| Formula | Space group | Case | Theory | Remark | Specific surface energy [J/m²] |
|---|---|---|---|---|---|
| bromine(V) fluoride (BrF5) | Cmc21, #36 | (111) face | r²SCAN+rVV10 | - | 0.11 |
| PaCs2F7 | C2/c, #15 | (10-1) face | DFT-r2SCAN | - | 0.18 |
| Ga2Cu2Se3S | C2, #5 | (110) face | DFT-r2SCAN | - | 0.46 |
| Zr4NiCu | I422 | (112) surface, no spin | DFT-r2SCAN | - | 1.85 |
| Li2SrGeTe4 | I-42m | (211) surface | DFT-r2SCAN | - | 0.35 |
| Sn2ZnBeAs4 | I-4, #82 | (110) face | r²SCAN+rVV10 | - | 0.88 |
| CuIrLa | Pnma, #62 | (001) face | DFT-r2SCAN | - | 1.19 |
| Mn3LiO6 | Cm, #8 | (201) face | DFT-r2SCAN | - | 0.53 |
| cadmium metagermanate (CdGeO3) | C2/c, #15 | (130) face | DFT-r2SCAN | - | 0.81 |
| TiFeBiSrO6 | R3, #146 | (01-15) face | DFT-r2SCAN | may be polar | 1.05 |
| HgPt5P | P4/mmm, #123 | (112) face | DFT-r2SCAN | - | 1.33 |
| Zn3Sr2As2O2 | I4/mmm, #139 | (105) face | DFT-r2SCAN | - | 0.71 |
| In3Sr7N2 | Cmmm, #65 | (100) face | DFT-r2SCAN | - | 0.57 |
| LaBa3O4 | R-3m, #166 | (01-18) face | r²SCAN+rVV10 | - | 0.58 |
| Ga2SrSb2 | P2/m, #10 | (001) face | DFT-r2SCAN | - | 0.41 |
| perovskite holmium scandium oxide | - | (021) face | DFT-r2SCAN | - | 1.65 |
| RuZr3 | I-42m, #121 | (211) face | DFT-r2SCAN | - | 1.81 |
| olivine-type MnCaGeO4 | - | (201) face | r²SCAN+U | may be polar | 1.07 |
| SnInSe | R-3m, #166 | (0001) face | r²SCAN+rVV10 | - | 0.13 |
| chalcopyrite cadmium silicon diarsenide | I-42d, #122 | (102) face | DFT-r2SCAN | - | 0.65 |
| AgKO | I4/mmm, #139 | (001) face | DFT-r2SCAN | - | 0.30 |
| Ba3P6O6N8 | P-3 | (10-10) surface | DFT-r2SCAN | - | 0.83 |
| K3SbSe3 | P213 | (310) surface | r²SCAN+rVV10 | - | 0.35 |
| K5ThF9 | Cmc21 | (010) surface | r²SCAN+rVV10 | - | 0.47 |